{"compound": "NaIBr4", "space_group": "C2/c, monoclinic", "method": "r²SCAN+rVV10", "effective mass of electrons [m0]": 2.10}
{"compound": "Sc2Br3Cl", "space_group": "C2/m", "method": "r²SCAN+rVV10", "effective mass of electrons [m0]": 2.40}
{"compound": "Rb2FeGeF6", "space_group": "Immm, orthorhombic", "method": "r²SCAN+U", "effective mass of electrons [m0]": 8.00}
{"compound": "YAgTe2O8", "space_group": "I-4, tetragonal", "method": "r2SCAN meta-GGA", "effective mass of electrons [m0]": 0.40}
{"compound": "NiTcO5", "space_group": "C2/c, monoclinic", "method": "r²SCAN+U", "effective mass of electrons [m0]": 2.80}
{"compound": "Mg3Fe2O5", "space_group": "P-1, triclinic", "method": "r²SCAN+U", "effective mass of electrons [m0]": 0.41}
{"compound": "CaMg14NiO16", "space_group": "Pmmm, orthorhombic", "method": "r²SCAN+U", "effective mass of electrons [m0]": 44.00}
{"compound": "Pb4Zr3TiO12", "space_group": "Cm, monoclinic", "method": "r2SCAN meta-GGA", "effective mass of electrons [m0]": 0.96}
{"compound": "MgTiNi2Bi2", "space_group": "I-42d, tetragonal", "method": "r2SCAN meta-GGA", "effective mass of electrons [m0]": 1.10}
{"compound": "Zn2PI", "space_group": "I-42d, tetragonal", "method": "r²SCAN+rVV10", "effective mass of electrons [m0]": 0.19}
{"compound": "CuAsBrCl6", "space_group": "P1, triclinic", "method": "r²SCAN+rVV10", "effective mass of electrons [m0]": 8.70}
{"compound": "K2CAsPO7", "space_group": "P21/m, monoclinic", "method": "r2SCAN meta-GGA", "effective mass of electrons [m0]": 1.40}
{"compound": "C32H32CuN2O10", "space_group": "P-1, triclinic", "method": "r²SCAN+rVV10", "effective mass of electrons [m0]": 2.30}
{"compound": "Aurivillius-phase BaBi2Ta2O9", "space_group": "I4/mmm, tetragonal", "method": "r2SCAN meta-GGA", "effective mass of electrons [m0]": 0.50}
{"compound": "Tl6PoO6", "space_group": "R-3, rhombohedral", "method": "r2SCAN meta-GGA", "effective mass of electrons [m0]": 0.92}
{"compound": "RbFeRu2O8", "space_group": "C2/m", "method": "r²SCAN+U", "effective mass of electrons [m0]": 3.50}